Simulation summary

Formula	System	Method	Remark	Result
bare Ru(0001) versus α-cristobalite SiO2(101) with 4.9 single silanols per nm²	initial uptake of bis(ethylcyclopentadienyl)ruthenium after the inhibitor (dimethylamino)trimethylsilane (100 Pa; a layer with a one-molecule gap in each cell wherever it stays), at 10 Pa precursor	transition-state theory on r2SCAN+rVV10 (no better than guessing on published processes)	this method missed its lab check on sticking probabilities; first steps on ideal surfaces, not a film's selectivity; this approach missed its lab check on selectivity; uptake on Ru(0001) may be too high; uptake on hydroxylated cristobalite is rough	log10 of the uptake rate on Ru(0001) over that on hydroxylated cristobalite (150 °C) 27.2; log10 of the uptake rate on Ru(0001) over that on hydroxylated cristobalite (250 °C) 23.4; log10 of the uptake rate on Ru(0001) over that on hydroxylated cristobalite (350 °C) 20.8
antipolar o-HfO2 (100) film (Pbca, freestanding, 6 cation layers thick)	hkl in the 10.0 × 5.2 × 5.0 Å cell setting, 2 NH3/26 Å² adsorbed on each face	HSE06 on r2SCAN+rVV10 geometries	not checked against measurements; the lowest empty level may be a vacuum state; sensitive to the arrangement of H; the k-mesh can miss a band edge	electron affinity E_vac − EC (avg. of both sides) 0.64 eV; calculated energy band gap (counting any surface states) 4.8 eV